1. wurtzite AlN alloyed with Mg and Ti at 4.17% and 4.17% of the cation sites, respectively, stress-free, single Al<sub>44</sub>Mg<sub>2</sub>Ti<sub>2</sub>N<sub>48</sub> special quasirandom structure, collective polarization reversal through the hexagonal-BN-like intermediate: HSE06 on r2SCAN+rVV10 geometries (remark: not checked against measurements) switching barrier 185.0 meV per formula unit
2. vertical heterostructure of one SnS<sub>2</sub> monolayer on one polar α-In<sub>2</sub>Se<sub>3</sub>-type Ga<sub>2</sub>S<sub>3</sub> monolayer, 1×1 SnS<sub>2</sub> on the octahedral side of a 1×1 polar layer, the latter strained to match with its dipole pointing away from the interface: r2SCAN+rVV10 (remark: not checked against measurements) valence band offset (SnS2's edge minus the polar layer's) 0.154 eV, valence band edge of SnS2 relative to the vacuum below the polar layer -5.588 eV, conduction band offset (SnS2's edge minus the polar layer's) -0.004 eV, conduction band edge of SnS2 relative to the vacuum below the polar layer -3.625 eV
3. NH<sub>2</sub>⁻ formation from SnF(NH<sub>2</sub>) by gas-phase DEA with loss of neutral SnF: ωB97M-V//ωB97X-D3(BJ) (remark: not checked against measurements) thermochemical threshold energy at 0 K 2.66 eV
4. gaseous ScCp2, name: bis(cyclopentadienyl)scandium: ωB97M-V//ωB97X-D3(BJ) (remark: a ground state's spin is unsure; more diffuse functions might bind the anion more; the ion is at best metastable) Sc 4s share of the extra electron's orbital in the relaxed anion 32 %, Sc 3d share of the extra electron's orbital in the relaxed anion 22 %, C 2p share of the extra electron's orbital in the relaxed anion 4 %, share of the extra electron's orbital in the relaxed anion that lies outside the free atoms' occupied shells 40 %, root-mean-square radius of the extra electron's orbital in the relaxed anion 3.6 Å
5. reaction [Co(C<sub>2</sub>H<sub>7</sub>NO)(H<sub>2</sub>O)<sub>4</sub>]²⁺ ⇌ [Co(C<sub>2</sub>H<sub>7</sub>NO)(OH)(H<sub>2</sub>O)<sub>3</sub>]⁺ + H⁺ in aqueous solution, ligand, in any protonation state: ethanolamine: ωB97M-V/C-PCM//B3LYP-D4 with no outer waters and a literature proton hydration energy (remark: the same calculation in ωB97M-V/SMD missed its lab check) pKa at 25 °C 7.4
6. appearance of Cl⁺ from gaseous AuCl(PH<sub>3</sub>) under electron impact (co-products: Au(PH<sub>3</sub>) + 2 e⁻): r2SCAN-D4//ωB97X-D3(BJ) (remark: not checked against measurements) thermochemical threshold energy at 0 K 17.50 eV
7. glassy SiO<sub>2</sub> of low density, one NH3 molecule, bottleneck geometry for a single cell: centre to nearest atom of the empty glass 2.8 Å, ring composition 9 Si and 9 O, shortest guest–glass separation H···O 2.33 Å: transition-state theory on r2SCAN+rVV10 (remark: not checked against measurements; the glass is a bond-switching model; may hold only below about 10^2 Pa; one of the path's saddles is unconfirmed, so the barrier may be too low; a lower path may be missing; the top is approximate, as no saddle converged; uncertain by an order of magnitude or more; a real film may be far more permeable) log10 of the permeability in mol/(m s Pa) (that cell's, dilute gas, 25 °C) -11.8
8. gaseous WCl5(PMe3)⁻, triplet, anion of: pentachloro(trimethylphosphine)tungsten: ωB97X-D3(BJ) highest Hirshfeld spin population on one Cl atom 0.12, Hirshfeld spin population on the trimethylphosphine ligand 0.09